Calculated properties

A Zn atom (neighbours O at 1.88, 1.88 and 2.00 Å; nearest metal Ga at 3.11 Å; 2.64 Å from the defect) at interstitial H (charge +1; as a hydroxyl; nearest metals Zn at 2.6 Å, In at 2.6 Å, In at 2.7 Å, Ga at 3.4 Å and Ga at 3.4 Å) in a-InGaZnO4 (cooling rate 270 K/ps) was studied in HSE06 on r2SCAN geometries (remark: such values missed their lab check; a learned potential made the glass), where its nuclear quadrupole coupling constant C_Q of ⁶⁷Zn equals 45.0 MHz and its quadrupole asymmetry parameter η equals 0.75.

Within HSE06 on r2SCAN geometries, a Zn atom (bonded to 4 O; 3.78 Å from the defect) at an O vacancy holding two H (charge 0; as two H on metals; the missing O was bonded to 1 Ga and 3 Zn; nearest metals Ga at 1.9 Å, Zn at 2.0 Å, Zn at 2.0 Å, Zn at 2.3 Å and Ga at 3.4 Å) in amorphous phase of In-Ga-Zn-O with 1:3:6 cation stoichiometry (remark: such values missed their lab check; a learned potential made the glass; the sign means little, as η is near 1) is found to have a nuclear quadrupole coupling constant C_Q of ⁶⁷Zn of -8.8 MHz.

A Zn atom (bonded to 3 O and 1 H; to 4 O without the defect; 1.88 Å from the defect) at an O vacancy holding one H (charge -1; as H on metal; the missing O was bonded to 1 In, 1 Ga and 1 Zn; nearest metals Ga at 1.8 Å, Zn at 2.1 Å, In at 2.7 Å, In at 3.0 Å and Zn at 3.0 Å) in amorphous phase of In-Ga-Zn-O with 5:1:6 cation stoichiometry was studied in LAK on r2SCAN geometries (remark: such values missed their lab check; a learned potential made the glass; it may ionize in a larger cell; metals trap two of the electrons, and in HSE06 such forms are almost never as stable as charge +1; includes a lasting rearrangement of the glass), where its nuclear quadrupole coupling constant C_Q of ⁶⁷Zn equals 25.2 MHz.

A Zn atom (neighbours O at 1.90, 1.90 and 1.96 Å; nearest metal Zn at 2.74 Å; 2.41 Å from the defect) at an O vacancy (charge +2; the missing O was bonded to 1 In, 1 Ga and 1 Zn; nearest metals Zn at 2.4 Å, In at 2.9 Å, Ga at 3.2 Å, Ga at 3.3 Å and Ga at 3.4 Å) in amorphous phase of In-Ga-Zn-O with 1:3:2 cation stoichiometry was studied in DFT (r2SCAN) (remark: such values missed their lab check; a learned potential made the glass), where its nuclear quadrupole coupling constant C_Q of ⁶⁷Zn equals 49.2 MHz and its quadrupole asymmetry parameter η equals 0.43.

A Zn atom (neighbours O at 2.01, 2.03, 2.12 and 2.25 Å; H at 1.71 Å; nearest metal Zn at 2.88 Å; 1.71 Å from the defect) at an O vacancy holding two H (charge 0; as two H on metals; the missing O was bonded to 2 In and 2 Zn; nearest metals In at 2.1 Å, Zn at 2.2 Å, Zn at 2.3 Å, In at 2.3 Å and Zn at 3.3 Å) in non-crystalline In-Zn oxide of metal composition In:Zn = 2:1 was studied in HSE06 on r2SCAN geometries (remark: such values missed their lab check; a learned potential made the glass), where its nuclear quadrupole coupling constant C_Q of ⁶⁷Zn equals -21.3 MHz and its quadrupole asymmetry parameter η equals 0.25.

A Zn atom (bonded to 4 O; 2.61 Å from the defect) at an O vacancy holding two H (charge +2; as one H on metal and a hydroxyl; the missing O was bonded to 3 Ga; nearest metals Ga at 1.8 Å, Ga at 2.4 Å, Ga at 2.8 Å, Ga at 2.9 Å and Ga at 3.1 Å) in amorphous In-Ga-Zn oxide (In:Ga:Zn = 1:4:1) was studied in DFT (r2SCAN) (remark: such values missed their lab check; a learned potential made the glass; the sign means little, as η is near 1), where its nuclear quadrupole coupling constant C_Q of ⁶⁷Zn equals 16.4 MHz and its quadrupole asymmetry parameter η equals 0.90.

A Zn atom (bonded to 4 O; 2.40 Å from the defect) at interstitial H (charge +1; as a hydroxyl; nearest metals Zn at 2.4 Å, Zn at 2.4 Å, Zn at 2.5 Å, Ga at 2.6 Å and Ga at 2.7 Å) in amorphous Ga-Zn oxide (Ga:Zn = 1:1) was studied in DFT (r2SCAN) (remark: such values missed their lab check; a learned potential made the glass; includes a lasting rearrangement of the glass), where its nuclear quadrupole coupling constant C_Q of ⁶⁷Zn equals -14.9 MHz and its quadrupole asymmetry parameter η equals 0.48.

A Zn atom (bonded to 4 O; 2.79 Å from the defect) at an O vacancy (charge 0; the missing O was bonded to 4 Zn; nearest metals Zn at 1.7 Å, Zn at 1.8 Å, Zn at 2.0 Å, Zn at 2.1 Å and Zn at 2.8 Å) in amorphous phase of In-Ga-Zn-O with 1:1:4 cation stoichiometry was studied in DFT (r2SCAN) (remark: such values missed their lab check; a learned potential made the glass), where its nuclear quadrupole coupling constant C_Q of ⁶⁷Zn equals 16.3 MHz and its quadrupole asymmetry parameter η equals 0.52.

Within HSE06 on r2SCAN geometries, a Zn atom (bonded to 4 O; 3.73 Å from the defect) at an O vacancy holding one H (charge -1; as H on metal; the missing O was bonded to 4 Zn; nearest metals Zn at 1.7 Å, Zn at 2.1 Å, Zn at 2.2 Å, Zn at 2.7 Å and Ga at 3.1 Å) in amorphous Ga-Zn oxide (Ga:Zn = 1:5) (remark: such values missed their lab check; a learned potential made the glass; it may ionize in a larger cell; metals trap two of the electrons, and in HSE06 such forms are almost never as stable as charge +1) is found to have a nuclear quadrupole coupling constant C_Q of ⁶⁷Zn of 32.8 MHz.

A Zn atom (bonded to 4 O at 1.93 to 2.10 Å) in amorphous In-Zn oxide (In:Zn = 1:3) (defect-free, quenched sample 4) was studied in LAK on r2SCAN geometries (remark: such values missed their lab check; a learned potential made the glass), where its nuclear quadrupole coupling constant C_Q of ⁶⁷Zn equals -21.4 MHz.

A Zn atom (bonded to 4 O; 2.74 Å from the defect) at interstitial H (charge -1; as H on metal; nearest metals In at 1.8 Å, Zn at 2.3 Å, Zn at 2.7 Å, Zn at 2.9 Å and Zn at 3.0 Å) in non-crystalline In-Zn oxide of metal composition In:Zn = 1:1 was studied in DFT (r2SCAN) (remark: such values missed their lab check; a learned potential made the glass; usually not the lowest form at this charge; includes a lasting rearrangement of the glass), where its nuclear quadrupole coupling constant C_Q of ⁶⁷Zn equals 13.8 MHz and its quadrupole asymmetry parameter η equals 0.75.

A Zn atom (bonded to 5 O; 2.75 Å from the defect) at interstitial H (charge -1; as H on metal; nearest metals Zn at 1.7 Å, Zn at 1.7 Å, Zn at 1.8 Å, Zn at 2.8 Å and In at 3.2 Å) in non-crystalline In-Zn oxide of metal composition In:Zn = 1:2 was studied in HSE06 on r2SCAN geometries (remark: such values missed their lab check; a learned potential made the glass; it may ionize in a larger cell; usually not the lowest form at this charge), where its nuclear quadrupole coupling constant C_Q of ⁶⁷Zn equals -15.1 MHz.

A Zn atom (bonded to 4 O at 1.93 to 2.11 Å) (the higher in coupling of 2 such) in amorphous phase of In-Ga-Zn-O with 1:1:2 cation stoichiometry (melt-quench model no. 2, without defects) was studied in DFT (r2SCAN) (remark: such values missed their lab check; a learned potential made the glass; the sign means little, as η is near 1), where its nuclear quadrupole coupling constant C_Q of ⁶⁷Zn equals 19.7 MHz and its quadrupole asymmetry parameter η equals 0.94.

A Zn atom (bonded to 4 O; 3.61 Å from the defect) at an O vacancy holding one H (charge +1; as H on metal; the missing O was bonded to 3 Ga; nearest metals Ga at 1.9 Å, Ga at 2.4 Å, Ga at 2.6 Å, Ga at 3.0 Å and Zn at 3.3 Å) in non-crystalline Ga-Zn oxide of metal composition Ga:Zn = 2:1 was studied in DFT (r2SCAN) (remark: such values missed their lab check; a learned potential made the glass; includes a lasting rearrangement of the glass), where its nuclear quadrupole coupling constant C_Q of ⁶⁷Zn equals -34.1 MHz and its quadrupole asymmetry parameter η equals 0.70.

Within HSE06 on r2SCAN geometries, a Zn atom (bonded to 4 O; 2.45 Å from the defect) at interstitial H (charge -1; as H on metal; nearest metals In at 1.7 Å, In at 2.1 Å, Zn at 2.5 Å, In at 3.2 Å and In at 3.4 Å) in amorphous phase of In-Ga-Zn-O with 2:1:1 cation stoichiometry (remark: such values missed their lab check; a learned potential made the glass; usually not the lowest form at this charge; includes a lasting rearrangement of the glass) is found to have a nuclear quadrupole coupling constant C_Q of ⁶⁷Zn of -16.3 MHz.

Within DFT (r2SCAN), a Zn atom (neighbours O at 1.89, 1.90 and 1.90 Å; nearest metal Zn at 3.06 Å; 2.28 Å from the defect) at an O vacancy (charge +2; the missing O was bonded to 2 In and 2 Zn; nearest metals Zn at 2.3 Å, In at 2.6 Å, Zn at 2.8 Å, In at 2.8 Å and Ga at 3.1 Å) in amorphous phase of In-Ga-Zn-O with 5:1:3 cation stoichiometry (remark: such values missed their lab check; a learned potential made the glass; includes a lasting rearrangement of the glass) is found to have a nuclear quadrupole coupling constant C_Q of ⁶⁷Zn of 54.9 MHz and a quadrupole asymmetry parameter η of 0.23.